Calculated properties

- ScF3(100) at its fivefold site, top Sc atom (originally bonded to 5 F) carrying 3 NMe2 (the surface has 3 F fewer), 1.62 nm² surface cell: r2SCAN+rVV10 (remark: a state may be metastable; includes a rearrangement of the surface) Bader charge of the Sc atom 2.03 e, total Bader charge of the ligands -1.71 e, outward displacement of the Sc atom 1.93 Å, length of the Sc atom's shortest bond to the surface 2.08 Å, number of the Sc atom's remaining bonds to the surface 3